Calculated properties

Rb2KAt3 (P-3m1), neutral Rb vacancy, 24-atom cell
functional: r2SCAN+D3(BJ)
net spin moment of the cell: 0.978 μB
largest spin moment on one atom: 0.129 μB

rhombohedral lanthanum gallate (#167), molybdenum substituting for gallium, 1 in 8
functional: DFT-r2SCAN
net spin moment of the cell: 3 μB

orthorhombic Zn$_2$MgO$_3$ (#20), copper substituting for magnesium, 1 in 8
functional: DFT-PBEsol
net spin moment of the cell: 1 μB
largest spin moment on one atom: 0.563 μB

dreyerite (bismuth vanadate), hafnium substituting for vanadium, 25% Hf
functional: vdW-DF2
remark: doubtful
net spin moment of the cell: 0.329 μB
largest spin moment on one atom: 0.040 μB